Computed values

the (1 0 0) orthorhombic W2MoSi6 surface [#69] (6.8 Å film) was studied in WC, where its WF equals 4.24 eV.